Simulation summary

Within rev-vdW-DF2//r2SCAN+rVV10, the etch step (*Ge)(*GeH)(*Si)SiH + H2O2(g) → (*GeH)(*Si)SiH(OH) + *Ge(OH) (H2O2 breaking the Si-Ge back bond) on (100) surface of Si0.5Ge0.5 in the 2×1 reconstruction with one H at each end of every dimer (central Si, starting bonds to H/Si/Ge/Ge = 1.49/2.36/2.40/2.45 Å, dissociation of the 2.40 Å bond, 1.22 nm² per cell) (remark: not checked against measurements; one random arrangement of the alloy) is found to have an energy of the product state with respect to the non-interacting reactants of -3.46 eV.
Within r2SCAN molecular dynamics, the recoil ejection of OH from the surface of α-cristobalite SiO2(101) pre-covered with 4.9 F/nm² and then loaded with 0.6 HF/nm² (single trajectory, recoil energy 8.219 eV, whole OH group kicked along the outward surface normal, 1 O–Si bond to the surface, group's O atom 0.61 Å below the topmost atom, 1.63 nm² cell, 0 K) is found to have an E_kin,⊥(OH) at t = 5.74 fs of 6.76 eV, an E_kin,⊥(OH) at t = 12.31 fs of 4.38 eV, an E_kin,⊥(OH) at t = 20.28 fs of 2.43 eV, an E_kin,⊥(OH) at t = 31.49 fs of 1.15 eV, an E_kin,⊥(OH) at t = 47.81 fs of 0.55 eV and an E_kin,⊥(OH) at t = 70.31 fs of 0.37 eV.
A Si atom (in H3OSi; bonded to 2 H and O, and to 2 O of the surface) of the adsorbed product of the step O-SiH2(NHtBu)* + H2O → O-SiH2(OH)* + tBuNH2 (earlier: SiH2(NHtBu)2 binds at O-H and loses NHtBu as tBuNH2) on hydroxylated monoclinic HfO2 (-111) facet with 2.3 terminal OH and 2.3 μ-OH groups per nm² (surface concentration Γ = 0.76 nm⁻²) was studied in r2SCAN+rVV10 (remark: the product may have lower forms), where its smallest bonded Si–H distance equals 1.50 Å, its maximum Si–H bond length equals 1.63 Å, its silicon–oxygen bond length equals 1.76 Å, its shortest Si–O_surf bond distance equals 1.64 Å, its length of the longest bond from silicon to surface oxygen equals 1.76 Å and its height above the topmost non-hydrogen atom of the adsorbate-free surface equals 0.4 Å.
Within rev-vdW-DF2, the reaction Cu(hfac)(cod)* → Cu(cod)* + hfac* on Al-terminated θ-CuAl2(001) precovered with 3.8 C2H5 per nm² (1.83 nm² cell, cod: 1,5-cyclooctadiene, hfac: hexafluoroacetylacetonate) (remark: the layer rearranges into a higher form than its reference, and a lower one may exist) is found to have a length of the breaking Cu-O bond in the transition state of 2.96 Å, a modulus of the imaginary harmonic frequency of the transition structure on a rigid slab of 26 1/cm, a q_ads(TS), net Bader charge of -2.68 e and an E_ZPE(TS) − E_ZPE(IS) of -0.02 eV.
A surface Cu atom (bonded to 9 Cu, and to N of the adsorbate; 0.2 Å above the adsorbate-free surface's top heavy atom) beside intact adsorbed (3-aminopropyl)triethoxysilane on adsorbate-free Cu(111) (surface concentration Γ = 0.67 nm⁻²) was studied in RPBE ΔSCF on r2SCAN+rVV10 geometries (remark: its lab check passed, but had no case like this), where its Cu 2p3/2 BE (vs. EF, one-point calibration to experiment) equals 932.53 eV and its Cu 2p3/2 binding energy shift relative to the substrate peak equals -0.28 eV.
A Pd-for-Al substitution (PdAl) in alpha-aluminum(III) oxide (R-3c) (charge -1, spin 1, about C3 symmetry, nucleus: Al with 6 O at 1.89 to 1.95 Å, 2.68 Å from the atom with the most spin) was studied in DD-PBE0 on HSE06 geometries, where its e²qQ/h of ²⁷Al equals 2.12 MHz and its net unpaired spin inside the atomic Voronoi polyhedron equals -0.004 electrons.
the loss of one Cl atom from adsorbed MoCl5 to the Mo(110) surface, leaving MoCl4* and Cl*, at a CO precoverage of 5.3 per nm² (supercell area of 1.12 nm²) was studied in harmonic transition-state theory on r2SCAN+rVV10//rev-vdW-DF2 (remark: the same calculation in rev-vdW-DF2 missed its lab check on clean surfaces' barriers; an adsorbed state may be short-lived; it may split as it lands; may be too fast, as any rise to the separated fragments isn't counted), where its decadic logarithm of the forward rate coefficient in s⁻¹ at 200 °C equals 10.3, its decadic logarithm of the forward rate coefficient in s⁻¹ at 300 °C equals 10.7 and its decadic logarithm of the forward rate coefficient in s⁻¹ at 400 °C equals 10.9.
Within HISS, a regular C-C bond with an additional H near the polar 4H-SiC/SiO2 interface (model 4) (1.1 Å deep in 4H-SiC, interface 1, Si-face (0001) 4H-SiC/SiO2) (remark: one site in one model; not checked against measurements) is found to have an Eb(H) at constant q = 0 (vs. free H atom, Eb > 0 means bound) of 1.58 eV, an Eb(H) at constant q = -1 (vs. free H atom, Eb > 0 means bound) of 3.58 eV, an energy gain on capture of a neutral H atom from vacuum (Fermi level at the centre of the 4H-SiC gap, positive if exothermic) of 1.58 eV and a binding energy with respect to free atomic hydrogen for a Fermi level at the 4H-SiC conduction-band edge (positive means favourable) of 2.58 eV.
Re migration by the vacancy mechanism in NiAl (Pm-3m) (on Al's site, paired with a vacancy of Al, rich limits set by the pure elements or spontaneous vacancies, ignoring other compounds) was studied in PBEsol on r2SCAN geometries (remark: the same calculation in r2SCAN missed its lab check; an upper bound; diffusion in real samples may be far faster), where its Q with thermal equilibrium vacancies (Ni-rich limit) equals 2.87 eV and its Q with thermal equilibrium vacancies (Al-rich limit) equals 3.99 eV.
Within HSE06 on r2SCAN geometries, interstitial La in a bond-switching model of normal-density amorphous SiO2 (q = 0, ensemble mean over amorphous models, lowest-energy site in each) (remark: not checked against measurements; the glass is a bond-switching model) is found to have a solution energy relative to a free La atom of -3.28 eV.
an Rh atom dissolved interstitially in amorphous ZrO2 (+2 charge state, Fermi level at the middle of the gap, averaged over supercells using the most stable site in each) was studied in PBEsol on r2SCAN geometries (remark: not checked against measurements; a learned potential made the glass), where its E_sol (ref. bulk Rh) equals 1.91 eV and its solution energy relative to a free Rh atom equals -4.76 eV.
Within CCSD(T)//ωB97X-D3(BJ), the abstraction reaction RuCl2(CO)3 + SiCl3 → RuCl(CO)3 + SiCl4 in the gas phase (remark: the same calculation in ωB97M-V missed its lab check on transition metals' reaction enthalpies) is found to have a ΔH of reaction at 298 K of -163.6 kJ/mol.